DFT results

DFT (LDA) run on MgY2S3 in I4/mmm, (110) surface, 10.7 Å film (remark: doubtful: it includes the strain energy of another functional's geometry) finished: surface energy = 0.80 J/m²
DFT (LDA) run on LaAt3 in Cmcm finished: hole mass (harmonic mean over directions) = 0.396 m_e, shear modulus (Hill average) = 10.66 GPa, Young's modulus (Hill average) = 27.19 GPa, Poisson's ratio (Hill average) = 0.276
GAM run on RhCu2In in I-4m2, (100) slab, 7.8 Å film (remark: doubtful) finished: density of states within about 0.2 eV of the Fermi level = 0.532 states/eV per atom
DFT-HSE06 run on CoCu4Al5 in C2/m (remark: doubtful: it includes the strain energy of another functional's geometry) finished: formation energy = -0.21 eV per atom
DFT-PBEsol run on HfZrAuAg in P4mm, (110) slab, 4.9 Å film finished: work function = 4.23 eV
r2SCAN+rVV10 run on WMoS3Te in Pm, freestanding sheet, 1 layer (remark: doubtful) finished: hole mass (harmonic mean over directions) = 0.586 m_e
DFT (LDA) run on MgScSe2 in R3m, Se-site P (site 1 of 2), 1 in 14 (remark: doubtful: it includes the strain energy of another functional's geometry) finished: substitution energy = 0.65 eV
PET-OMat-S (machine-learned potential) run on Y3Pt2PdIn2Sn in Amm2 finished: bulk modulus = 94 GPa
PET-MAD-S 1.6 (machine-learned potential) run on Ru5Ni2 in R-3m, (0001) slab, 14.8 Å film finished: surface energy = 2.67 J/m²
DFT-PBEsol run on UOs2Si2 in C2/m finished: density of states within about 0.4 eV of the Fermi level = 1.199 states/eV per atom, largest spin moment on one atom = 1.398 μB
DFT-PBEsol run on NbTa8 in I4/mmm finished: elastic Debye temperature = 259.4 K
TASK run on Si4C in C2 finished: calculated widest gap near the Fermi level = 0.917 eV, calculated gap between filled and empty levels = 0.917 eV; vs experiment: Si0.8C0.2 (alloy, amorphous): band gap = 2.0 eV (film, plasma-deposited from SiH4 and C2H4)
DFT-HSE06 run on USbTe in P4/nmm, neutral Te vacancy, 24-atom cell finished: density of states within about 0.4 eV of the Fermi level = 0.364 states/eV per atom, spin polarisation near the Fermi level = 48.76 %, net spin moment of the cell = 23.48 μB, largest spin moment on one atom = 2.698 μB
DFT-r2SCAN run on karrooite (MgTi2O5) in Cmcm, V substituting for Mg, 1 in 6 finished: lattice constant a = 3.737 Å, lattice constant b = 9.717 Å, lattice constant c = 10.01 Å, mean distance from the doped site to its 6 nearest neighbours = 2.026 Å, change in volume per atom = 0.128 %
DFT-PBEsol run on MoPd2 in R-3m, (11-20) surface, 11.0 Å film finished: density of states within about 0.2 eV of the Fermi level = 0.955 states/eV per atom
r2SCAN+D3(BJ) run on MgCuAs in Pnma, neutral Mg vacancy (8-fold site), 48-atom cell finished: calculated widest gap near the Fermi level = 0.253 eV, calculated gap between filled and empty levels = 0.000 eV
DFT-r2SCAN run on VSn2, thin film exposing the (0001) face, about 7 Å thick finished: magnetic moment = 0.95 μB per atom
MACE-MPA-0 (machine-learned potential) run on Pb3STeSe in C2/m finished: bulk modulus = 40 GPa
DFT-PBEsol run on La2NiGaSi2 in Imm2, (100) slab, 6.2 Å film finished: density of states within about 0.2 eV of the Fermi level = 0.868 states/eV per atom
DFT-PBEsol run on Ta2CrMn3 in R-3m, Zn substituting for Mn, 16.7% Zn (remark: doubtful: two programs disagree under PBEsol) finished: net spin moment of the cell = 0.000 μB, largest spin moment on one atom = 0.000 μB
HSE12s run on Fe2CoPd3 in P4/mmm, (110) slab, 3.7 Å film (remark: doubtful: it includes the strain energy of another functional's geometry) finished: surface energy = 1.42 J/m²
DFT-PBEsol run on Mg4ZnIn5 in P4/mmm, (110) surface, 6.7 Å film finished: calculated band gap = 0.00 eV
optPBE-vdW run on CrPO5 in P4/n, sheet, 2 layers finished: ionization energy = 7.38 eV
vdW-DF-cx run on Co3Sn4 in R-3m finished: density of states within about 0.4 eV of the Fermi level = 0.922 states/eV per atom